Simulation summary

| Formula | System | Method | Bader atomic charge at a single O site (distance to defect centre: 1.3 Å) [e] | Bader atomic charge at a single O site (distance to defect centre: 1.9 Å) [e] | Bader atomic charge at a single O site (distance to defect centre: 2.0 Å) [e] | Bader atomic charge at a single O site (distance to defect centre: 2.3 Å) [e] | Bader atomic charge at a single O site (distance to defect centre: 2.6 Å) [e] | Bader atomic charge at a single O site (distance to defect centre: 3.2 Å) [e] |
|---|---|---|---|---|---|---|---|---|
| alpha-quartz SiO2 | defect pair of magnesium at the silicon position and magnesium at the silicon position, defect charge of -2 | r2SCAN meta-GGA | -0.74 | -0.92 | -1.61 | -1.57 | -1.59 | -1.59 |